According to HSE06 + transition-state theory with r2SCAN prefactors, an O vacancy in amorphous In-Zn oxide (In:Zn = 1:3) (153-atom sample no. 4) (remark: a learned potential made the glass; not checked against measurements) has a log10 of the defect's diffusivity in cm²/s (charge +2, at 100 °C) of -18.0, a log10 of the defect's diffusivity in cm²/s (charge +2, at 200 °C) of -14.8, a log10 of the defect's diffusivity in cm²/s (charge +2, at 300 °C) of -12.8 and a log10 of the defect's diffusivity in cm²/s (charge +2, at 400 °C) of -11.4.